Computed values

Task: estimate the r2SCAN+rVV10 result for hexagonal V3Te4 (vanadium telluride) (P6_3/m).
Answer: C11 64.7 GPa, C12 21.5 GPa, C13 25.2 GPa, C33 73.1 GPa and C44 39.7 GPa

Task: estimate the DFT (r2SCAN) result for cubic Y-Rh-Al compound Y4RhAl (F-43m).
Answer: C11 111 GPa, C12 43.2 GPa and C44 31.0 GPa